{"formula": "a-(SiO2)0.74(La2O3)0.105(TiO2)0.155", "xc": "DFT (r2SCAN)", "remark": "a learned potential made the glass", "static relative permittivity": 8.43}
{"formula": "a-(ZrO2)0.557(TiO2)0.35(La2O3)0.093", "xc": "DFT (r2SCAN)", "remark": "a learned potential made the glass", "static relative permittivity": 25.1}
{"formula": "amorphous La41Hf38Ta21 oxide", "xc": "DFT (r2SCAN)", "remark": "a learned potential made the glass", "static relative permittivity": 20.6}
{"formula": "amorphous Si11As6Se83", "xc": "DFT (r2SCAN)", "remark": "a learned potential made the glass", "static relative permittivity": 7.22}